Simulation summary

Calculations on an O atom (bonded to 1 In, 1 Ga and 1 Zn; 2.88 Å from the defect) at interstitial H (charge +1; as a hydroxyl; nearest metals Zn at 2.7 Å, Zn at 2.7 Å, Zn at 2.7 Å, Zn at 3.5 Å and In at 3.8 Å) in InGaZnO4 in a low-density amorphous state at 5.24 g/cm³ with HSE06 on r2SCAN geometries (remark: such values missed their lab check; a learned potential made the glass) yield a C_Q (e²qQ/h) of ¹⁷O of 2.67 MHz.